Calculated properties

* (100)-oriented Cu2SSe2Si surface (space group Cmc21), 11.4 Å film: DFT-r2SCAN electron affinity χ 3.57 eV
* Nb-Pt-Ni compound NbPt6Ni2 (space group C2/m), (100)-oriented surface, 22.0 Å film: DFT-HSE06 WF 5.08 eV
* Ge5Si3C2 (space group Imm2), (010) surface, 7.3 Å film: DFT-r2SCAN specific surface energy 1.02 J/m²
* Bi2I2SSe, Cl_I defect (site 2 of 2) in a sheet, 1 in 12: DFT-HSE06 unit-cell parameter a 4.208 Å, length of lattice vector b 7.441 Å, out-of-plane distance between the outermost atoms 3.991 Å, avg. dopant–NN distance (3 neighbors) 2.977 Å, relative change in area per atom -0.614 %
* (010)-oriented Pb3S2Te surface (space group C2/c), 13.0 Å film: DFT-PBEsol electron affinity χ 3.96 eV
* Mg2Pt9Ag (space group P4/mmm), Cu substituting for Mg, 1 in 4: DFT-r2SCAN substitution energy E_sub 2.04 eV
* rock-salt InSe (space group Fm-3m): PET-OMat-S (machine-learned potential) volume per atom 26.1 Å3/atom
* strontium chromium iron oxide Sr4CrFeO6 (space group C2/m): DFT-r2SCAN (remark: not the ground state) ρ 5.215 g/cc, ⟨dNN⟩ 2.129 Å, unit-cell parameter a 5.293 Å, length of lattice vector b 12.67 Å, c-axis length 5.288 Å, β (conventional cell) 95.33 deg
* Ba-Zn-Ga compound Ba8ZnGa2 (space group C2/m): DFT-HSE06 average DOS within approximately ±0.4 eV of the Fermi level 0.823 states/eV per atom
* B2Co9Si4 (space group I-42m), neutral V_Si defect, 30-atom cell, from the pure elements: PET-OMat-S (machine-learned potential) energy of formation 2.95 eV
* Cr-Ni compound CrNi2 (space group I4/mmm): DFT-PBEsol volume per atom 10.5 Å3/atom
* (100)-oriented orthorhombic ClO4Tl surface (space group Pnma), 9.3 Å film: DFT-HSE06 ⟨dNN⟩ 1.683 Å, separation of the film's two opposite outermost atomic planes 9.099 Å, minimum distance between any two atoms 1.430 Å
* (100)-oriented AsCaGeRu2 surface (space group I4mm), 8.4 Å film: DFT-r2SCAN specific surface energy 1.73 J/m²
* YInO3 (space group Pnma), (100) surface, 8.7 Å film: HISS computed lowest direct band-gap energy E_dir 4.041 eV
* CMnN2 (space group R-3m), S_N defect, 1 in 16: DFT-PBEsol (remark: doubtful: the moment doesn't fit the electron count, so bands are partly filled on this k-mesh) total spin moment per cell 0.571 Bohr magnetons, largest on-site spin moment 4.068 Bohr magnetons
* PbSn2HgTe4 (space group P2/m): DFT-r2SCAN E_form -0.26 eV atom⁻¹
* LaAg3In2 (space group P63/mmc): DFT-HSE06 computed Eg 0.00 eV
* Co-Ni-Ag compound Co5NiAg2 (space group Cm), Pt_Ag defect (next to 2 Ag and 11 Co), 1 in 6: DFT-r2SCAN average DOS within approximately ±0.4 eV of the Fermi level 0.854 states/eV per atom, spin polarization near EF -68.87 %, total spin moment per cell 30.33 Bohr magnetons, largest on-site spin moment 1.967 Bohr magnetons
* magnesium cadmium zinc telluride MgCdZnTe3 (space group Imm2), (010)-oriented surface, 8.9 Å film: DFT-HSE06 ⟨dNN⟩ 2.698 Å, separation of the film's two opposite outermost atomic planes 7.298 Å, minimum distance between any two atoms 2.611 Å
* Ti-Ru compound Ti3Ru (space group P4/mmm): DFT (LDA) average DOS within approximately ±0.4 eV of the Fermi level 1.204 states/eV per atom
* GeSi2Ti3Zr3 (space group P-62m): DFT-PBEsol average DOS within approximately ±0.4 eV of the Fermi level 0.750 states/eV per atom
* O3SiSr (space group Pm-3m), Bi_Si defect, 1 in 8: DFT-r2SCAN substitution energy E_sub 6.30 eV
* YRuIn5 (space group P4/mmm), neutral Y vacancy, 28-atom cell: DFT-PBEsol average DOS within approximately ±0.4 eV of the Fermi level 0.491 states/eV per atom
* HfPtPb, (110) film, about 11 Å thick, with Ge for the outermost Pb: DFT-PBEsol ⟨dNN⟩ 2.671 Å, out-of-plane distance between the outermost atoms 8.825 Å, separation between a replacement atom and the closest atom in the rest of the thin film 2.618 Å
* Rh-Co-Ga compound Rh3CoGa4 (space group P4/mmm), (110)-oriented surface, 10.5 Å film: DFT-HSE06 (remark: doubtful: it includes the strain energy of another functional's geometry) specific surface energy 1.52 J/m²
* magnesium manganese oxide MgMn2O8 (space group P-3m1), 2D sheet, 1 layer: rVV10 (remark: doubtful) electron effective mass 5.32 m0
* Ba-Ir-In compound BaIr4In6, (001) surface slab, about 10 Å thick (on the ordered crystal's own axes), with Ga for the outermost In: mBEEF WF 4.05 eV
* V2Rh3 (space group Immm): DFT-PBEsol volume per atom 13.3 Å3/atom
* Hf-Ir-Ni compound Hf5IrNi2 (space group Fmmm), neutral V_Ir defect, 32-atom cell: vdW-DF2 average DOS within approximately ±0.4 eV of the Fermi level 1.058 states/eV per atom
* AsCuPSr2 (space group Cmc21): BEEF-vdW average DOS within approximately ±0.4 eV of the Fermi level 0.523 states/eV per atom
* AsP2Rb2 (space group Fmmm), neutral V_As defect, 30-atom cell, from the pure elements: DFT-r2SCAN energy of formation 1.74 eV
* InPS2Se2 (space group P1), Bi_S defect (site 1 of 2), 1 in 12: MS-B86bl total spin moment per cell 1 Bohr magnetons, largest on-site spin moment 0.372 Bohr magnetons